Simulation summary

Calculations on ZrTaAg (space group #129) with MS2 yield a N(E) within ~0.2 eV of EF of 0.870 states/eV per atom.
With SevenNet-0 (machine-learned potential), we obtain for AgAcPH (space group #129) (shear strain of +2.4% between the [100] and [001] directions) a lowest ω_opt(Γ) (< 0 if imaginary) of 55.83 1/cm.
Calculations on Pt5Pb (space group Cmmm) with GAM yield a N(E) within ~0.2 eV of EF of 1.022 states/eV per atom.
With HSE, we obtain for Cs2MgCdBr6 (space group Fm-3m) a volume per atom of 33.0 Å³ per atom.
Calculations on NiCo2Sn2 (space group #187) with PET-OMat-S (machine-learned potential) (remark: not the ground state) yield a lowest ω_opt(Γ) (< 0 if imaginary) of 72.47 1/cm.
With MACE-MPA-0 (machine-learned potential), we obtain for Mo6RuNi (space group #200) a longitudinal sound velocity vl (polycrystalline) of 6.099 km/s, an aggregate shear-wave velocity VS of 2.898 km/s and a ΘD (elastic) of 395.3 K.
With r²SCAN, we obtain for ordered Cd0.5Zn0.5SiAs2 (space group #82) (+2% equibiaxial strain in (100)) a calculated band-gap energy of 1.11 eV.
Calculations on YSc2In3 (space group #123) with r2SCAN+SOC yield a volume per atom of 23.6 Å³ per atom.